According to PET-OMat-S (machine-learned potential), orthorhombic CoHfSi3(0 1 0) in Cmmm (10.2 Å slab) has a surface energy σ of 1.76 J m-2.
At the AM05 level, monoclinic O4Sc4Se4Ti(1 1 0) in C2/m (10.1 Å slab) (remark: doubtful: it includes the strain energy of another functional's geometry) shows a surface energy σ of 0.75 J m-2.
At the PET-OMat-S (machine-learned potential) level, monoclinic niobium diphosphide(0 1 0) in C2/m (6.5 Å slab) shows a surface energy σ of 1.62 J m-2.
At the DFT-LDA level, the (010) surface of ScInAlN3 in C2/c (9.3 Å film) (remark: doubtful: it includes the strain energy of another functional's geometry) shows a surface energy σ of 2.43 J m-2.
At the r2SCAN meta-GGA level, tetragonal Mo4V5(1 1 0) in I4/mmm (19.3 Å slab) shows a surface energy σ of 2.85 J m-2.
At the PET-OMAD-S (machine-learned potential) level, tetragonal IrLaP2Ru(1 0 0) in P4/nmm (4.2 Å slab) shows a surface energy σ of 1.36 J m-2.
According to GGA-PBEsol, the (11-20) surface of AlB3As4 in R3m (5.2 Å film) has a surface energy σ of 1.09 J m-2.
According to SCAN+rVV10, the (11-20) surface of AgIn3 in P-6m2 (4.8 Å film) (remark: doubtful: it includes the strain energy of another functional's geometry) has a surface energy σ of 0.56 J m-2.